First-principles data

crystal & system & method & remark & result \\
\hline
bare Si(100) slab with p(2×2) dimer buckling & F atom (bonded to C, and to Si of the surface) of intact adsorbed CH3F, 0.85 nm⁻² coverage & HSE06 ΔSCF on r²SCAN+rVV10 geometries & less sure, as electrons probably drifted into a level that the hole pulls down & F 1s XPS peak position on a binding-energy scale zeroed at the adsorbate-free surface's vacuum level and calibrated with one measured line 692.48 eV \\
bare a-InGaZnO4 surface & F atom (bonded to Si, and to In of the surface) of intact adsorbed SiF4, 0.86 nm⁻² coverage & r²SCAN ΔSCF on r²SCAN+rVV10 geometries & its lab check passed, but had no case like this; one small patch, and a learned potential made the glass & F 1s XPS peak position on a binding-energy scale zeroed at the adsorbate-free surface's vacuum level and calibrated with one measured line 691.43 eV \\
SiO2 film on the Si(001) substrate in model 3 & added F atom (bonded to 1 Si at 1.58 Å; 4.1 Å into the amorphous SiO2 from the interface) at a Si dangling bond (backed by three O) with added F (charge 0; 3.9 Å into the amorphous SiO2 from the interface) in a stack & HSE06 ΔSCF & atoms' shifts narrowly missed their lab check; one small model of the interface & B.E. of the F 1s photoelectron line w.r.t. Ev of Si, after calibration to one measured line 686.39 eV \\
bare NiAl(110) & F atom (bonded to 2 Al of the surface; one of 2 alike) of reacted XeF2 (split into Xe (with no bond to the surface) and 2 × F (on Al)), coverage 1.08 per nm² & r²SCAN ΔSCF on r²SCAN+rVV10 geometries & its lab check passed, but had no case like this; other products may be lower & F 1s XPS peak position on a Fermi-referenced binding-energy scale calibrated with one measured line 684.95 eV \\
bare monoclinic HfO2(-111) & F atom (bonded to 3 Hf of the surface) of reacted WF6 (split into F5W (on Hf and O) and F (on Hf)), coverage 0.76 per nm² & HSE06 ΔSCF on r²SCAN+rVV10 geometries & its lab check passed, but had no case like this; other products may be lower & F 1s XPS peak position on a binding-energy scale zeroed at the adsorbate-free surface's vacuum level and calibrated with one measured line 690.53 eV \\
β-Si3N4(0001) with 6.0 F and 6.0 NH per nm² & F atom (bonded to N of the surface) of reacted F2 (split into F (on N) and F (on Si)), coverage 0.67 per nm² & HSE06 ΔSCF on r²SCAN+rVV10 geometries & its lab check passed, but had no case like this; other products may be lower; less sure, as electrons probably drifted into a level that the hole pulls down & F 1s XPS peak position on a binding-energy scale zeroed at the adsorbate-free surface's vacuum level and calibrated with one measured line 690.95 eV \\
clean W(110) surface & F atom (bonded to Si, and to W of the surface; F-Si 1.84 Å, F-surface W 2.12 Å; one of 2 alike) of intact adsorbed SiF4, 0.88 nm⁻² coverage & r²SCAN ΔSCF on r²SCAN+rVV10 geometries & its lab check passed, but had no case like this; partly dissociated, with a bond stretched by over 18%; at best metastable, as a reacted form is lower & F 1s XPS peak position on a Fermi-referenced binding-energy scale calibrated with one measured line 684.76 eV \\
bare, unpassivated NiSi(010) (space group No. 62, Pnma setting, b shortest) & F atom (bonded to N; one of 3 alike) of intact adsorbed NF3, 0.89 nm⁻² coverage & r²SCAN ΔSCF on r²SCAN+rVV10 geometries & its lab check passed, but had no case like this; the thin slab distorts; the surface is metastable, as it has a lower form; at best metastable, as a reacted form is lower & F 1s XPS peak position on a Fermi-referenced binding-energy scale calibrated with one measured line 686.48 eV \\
dried amorphous SiO2, with strained, exposed Si and 1.4 free OH per nm² & F atom (bonded to Si of the surface; one of 2 alike) of reacted HfF4 (split into F2Hf (on O) and 2 × F (on Si)), coverage 0.69 per nm² & PBEsol ΔSCF on r²SCAN+rVV10 geometries & its lab check passed, but had no case like this; one small patch, and a learned potential made the glass; the surface is metastable, as it has a lower form; other products may be lower & F 1s XPS peak position on a binding-energy scale zeroed at the adsorbate-free surface's vacuum level and calibrated with one measured line 692.33 eV \\
non-crystalline Al2O3 carrying 7.2 fluorine atoms per nm² of surface & F atom (bonded to Mo; F-Mo 1.82 Å; one of 4 alike) of intact adsorbed MoF6, 0.90 nm⁻² coverage & r²SCAN ΔSCF on r²SCAN+rVV10 geometries & its lab check passed, but had no case like this; one small patch, and a learned potential made the glass; the surface is metastable, as it has a lower form; at best metastable, as a reacted form is lower; less sure, as electrons probably drifted into a level that the hole pulls down & F 1s XPS peak position on a binding-energy scale zeroed at the adsorbate-free surface's vacuum level and calibrated with one measured line 693.09 eV \\
amorphous Si2N2O with 1.7 NH2, 3.4 OH and 3.4 NH per nm² & F atom (in C5HF6O2, which has no bond to the surface; bonded to C; one of 6 alike) of reacted hexafluoroacetylacetone (enol) (split into C5HF6O2 (with no bond to the surface) and H (on N)), coverage 0.85 per nm² & PBEsol ΔSCF on r²SCAN+rVV10 geometries & its lab check passed, but had no case like this; one small patch, and a learned potential made the glass; the surface is metastable, as it has a lower form; other products may be lower & F 1s XPS peak position on a binding-energy scale zeroed at the adsorbate-free surface's vacuum level and calibrated with one measured line 692.48 eV \\
gaseous nitrogen trifluoride (NF3) & F atom (bonded to N; one of 3 alike), isolated molecule & PBEsol ΔSCF on r²SCAN+rVV10 geometries & - & F 1s core-electron binding energy (CEBE) relative to vacuum after calibration to a single measured line 694.77 eV; F 1s XPS chemical shift referenced to the F atom bonded to H in the free HF molecule 0.46 eV \\
amorphous InGaZnO4 capped with amorphous SiO2 (model no. 2) & added F atom (bonded to 2 Zn at 1.95 to 2.02 Å and 1 In at 2.36 Å; 1.0 Å into the amorphous InGaZnO4 from the interface) at an O vacancy with added 2 F (charge 0; 1.5 Å into the amorphous InGaZnO4 from the interface) in a stack & HSE06 ΔSCF & atoms' shifts narrowly missed their lab check; one small model of the interface; includes a wider rearrangement of the stack & energy of the F 1s core level below the valence band maximum (VBM) of amorphous InGaZnO4, calibrated to a single measured line 682.85 eV \\
H/Ru(0001) (1 ML, fcc hollow) & F atom (in CHF; bonded to C) of reacted CF (turned into CHF (with H from the slab, on Ru)), 0.99 nm⁻² coverage & PBEsol ΔSCF on r²SCAN+rVV10 geometries & its lab check passed, but had no case like this; other products may be lower & F 1s XPS peak position on a Fermi-referenced binding-energy scale calibrated with one measured line 685.07 eV \\
bare Cu(111) & F atom (bonded to Hf; one of 2 alike) of intact adsorbed HfF4, coverage 1.14 per nm² & r²SCAN ΔSCF on r²SCAN+rVV10 geometries & its lab check passed, but had no case like this & F 1s XPS peak position on a Fermi-referenced binding-energy scale calibrated with one measured line 684.71 eV \\
CoSi2(111) (bare, Si-Co-Si termination) & F atom (bonded to Si of the surface; one of 3 alike) of reacted SF6 (split into F3S (on Co) and 3 × F (on Si)), 0.91 nm⁻² coverage & PBEsol ΔSCF on r²SCAN+rVV10 geometries & its lab check passed, but had no case like this; other products may be lower & F 1s XPS peak position on a Fermi-referenced binding-energy scale calibrated with one measured line 684.79 eV \\
gaseous tetrakis(trifluorophosphine)platinum (Pt(PF3)4) & F atom (bonded to P; one of 12 alike), isolated molecule & r²SCAN ΔSCF on r²SCAN+rVV10 geometries & its lab check passed, but lacked some of these elements & F 1s core-electron binding energy (CEBE) relative to vacuum after calibration to a single measured line 693.89 eV; F 1s XPS chemical shift referenced to the F atom bonded to H in the free HF molecule -0.42 eV; initial-state term of ΔEB(F 1s) relative to F attached to H in HF gas 1.73 eV; F 1s core-level shift minus its initial-state part, relative to F bonded to H in gas-phase HF -2.15 eV \\
fluorinated bixbyite In2O3(111) with a surface F density of 10.1 × 10¹⁴ cm⁻² & surface F atom (bonded to 3 In; 1.2 Å below the surface's top heavy atom; one of 4 alike) & HSE06 ΔSCF on r²SCAN+rVV10 geometries & its lab check passed, but had no case like this; one of several forms of this termination & F 1s core-electron binding energy (CEBE) relative to vacuum after calibration to a single measured line 691.27 eV \\
pristine AlN (10-10) facet & F atom (bonded to Al of the surface; F-surface Al 1.69 Å; one of 2 alike) of reacted SF6 (split into F3S (on N) and 3 × F (on Al)), 1.08 nm⁻² coverage & HSE06 ΔSCF on r²SCAN+rVV10 geometries & its lab check passed, but had no case like this; other products may be lower & F 1s XPS peak position on a binding-energy scale zeroed at the adsorbate-free surface's vacuum level and calibrated with one measured line 689.64 eV \\
adsorbate-free cubic-phase TaN(100) with structural distortion & F atom (bonded to Ta of the surface) of reacted HF (split into F (on Ta) and H (on Ta)), 0.65 nm⁻² coverage & PBEsol ΔSCF on r²SCAN+rVV10 geometries & its lab check passed, but had no case like this; the thin slab distorts; the surface is metastable, as it has a lower form; the slab is probably too thin, so it may be 0.4 eV off; other products may be lower & F 1s XPS peak position on a Fermi-referenced binding-energy scale calibrated with one measured line 684.27 eV \\
clean Mo(110) surface & F atom (bonded to Mo; one of 2 alike) of intact adsorbed MoF6, 0.89 nm⁻² coverage & PBEsol ΔSCF on r²SCAN+rVV10 geometries & its lab check passed, but had no case like this; at best metastable, as a reacted form is lower; a charge-transfer final state, so the main line may lie higher & F 1s XPS peak position on a Fermi-referenced binding-energy scale calibrated with one measured line 684.07 eV \\
bare Ir(111) & F atom (bonded to Ir of the surface) of the adsorbed product of the step MoF6 → MoF5* + F*, coverage 0.98 per nm² & r²SCAN ΔSCF on r²SCAN+rVV10 geometries & its lab check passed, but had no case like this; the product may have lower forms & F 1s XPS peak position on a Fermi-referenced binding-energy scale calibrated with one measured line 681.69 eV \\
pristine RuAl (110) facet & F atom (bonded to Al and Ru of the surface; one of 2 alike) of reacted CF3 (split into CF (on Ru) and 2 × F (on Al and Ru)), 1.00 nm⁻² coverage & r²SCAN ΔSCF on r²SCAN+rVV10 geometries & its lab check passed, but had no case like this; other products may be lower & F 1s XPS peak position on a Fermi-referenced binding-energy scale calibrated with one measured line 684.30 eV \\
fluorinated wurtzite ZnO(10-10), with 11.9 F per nm² & surface F atom (bonded to 3 Zn; 1.9 Å below the surface's top heavy atom; one of 4 alike) & HSE06 ΔSCF on r²SCAN+rVV10 geometries & its lab check passed, but had no case like this; the surface is metastable, as it has a lower form & F 1s core-electron binding energy (CEBE) relative to vacuum after calibration to a single measured line 692.01 eV \\
orthorhombic Hf0.5Zr0.5O2 between W(001) electrodes with 6.0 more O per nm² & added F atom (bonded to 2 Hf at 2.23 to 2.45 Å and 1 W at 2.31 Å; 1.9 Å into the orthorhombic Hf0.5Zr0.5O2 from the electrode's outer plane that the polarization points away from) at F on O's site (1.9 Å into the orthorhombic Hf0.5Zr0.5O2 from the electrode's outer plane that the polarization points away from) in a stack & LAK ΔSCF on r²SCAN geometries & atoms' shifts narrowly missed their lab check; one small model of the interface; the stack has a lower, rebuilt form; the oxide's binding energies are probably too high & Fermi-level-referenced F 1s binding energy (calibrated with one measured line) 685.23 eV \\
clean Al(111) surface & F atom (bonded to Al of the surface) of adsorbed atomic F, 0.91 nm⁻² coverage & r²SCAN ΔSCF on r²SCAN+rVV10 geometries & its lab check passed, but had no case like this & F 1s XPS peak position on a Fermi-referenced binding-energy scale calibrated with one measured line 683.85 eV \\
gaseous silicon tetrafluoride (SiF4) & F atom (bonded to Si; one of 4 alike), free molecule & HSE06 ΔSCF on r²SCAN+rVV10 geometries & - & F 1s core-electron binding energy (CEBE) relative to vacuum after calibration to a single measured line 694.55 eV; F 1s XPS chemical shift referenced to the F atom bonded to H in the free HF molecule 0.24 eV \\
gaseous titanium tetrafluoride (TiF4) & F atom (bonded to Ti; one of 4 alike), free molecule & HSE06 ΔSCF on r²SCAN+rVV10 geometries & - & F 1s core-electron binding energy (CEBE) relative to vacuum after calibration to a single measured line 692.85 eV; F 1s XPS chemical shift referenced to the F atom bonded to H in the free HF molecule -1.46 eV \\
pristine MgO (100) facet & F atom (bonded to 5 Mg of the surface) of reacted CF2 (split into CO (with O from the slab, on Mg) and 2 × F (on Mg)), 0.71 nm⁻² coverage & PBEsol ΔSCF on r²SCAN+rVV10 geometries & its lab check passed, but had no case like this; other products may be lower & F 1s XPS peak position on a binding-energy scale zeroed at the adsorbate-free surface's vacuum level and calibrated with one measured line 690.17 eV \\
amorphous Al2O3 film on amorphous InGaZnO4 & added F atom (bonded to 1 Ga at 1.91 Å and 1 Zn at 2.09 Å with an angle of 115°; 2.3 Å into the amorphous InGaZnO4 from the interface) at an O vacancy with added F (charge +1; 2.3 Å into the amorphous InGaZnO4 from the interface) in a stack & PBEsol ΔSCF on HSE06 geometries & atoms' shifts narrowly missed their lab check; one small model of the interface & energy of the F 1s core level below the valence band maximum (VBM) of amorphous InGaZnO4, calibrated to a single measured line 683.88 eV \\
clean C54 TiSi2(001) surface & F atom (bonded to C; F-C 1.35 Å; one of 3 alike) of intact adsorbed hexafluoroacetylacetone (enol), 0.64 nm⁻² coverage & r²SCAN ΔSCF on r²SCAN+rVV10 geometries & its lab check passed, but had no case like this; the thin slab distorts; the surface is metastable, as it has a lower form & F 1s XPS peak position on a Fermi-referenced binding-energy scale calibrated with one measured line 688.14 eV \\
hydroxylated (-111) face of monoclinic-phase ZrO2 bearing 4.5 bridging OH groups per square nanometer & F atom (bonded to Zr of the surface; accepting an H bond from O; one of 2 alike) of reacted F2 (split into 2 × F (on Zr)), 0.75 nm⁻² coverage & r²SCAN ΔSCF on r²SCAN+rVV10 geometries & its lab check passed, but had no case like this; other products may be lower & F 1s XPS peak position on a binding-energy scale zeroed at the adsorbate-free surface's vacuum level and calibrated with one measured line 688.48 eV \\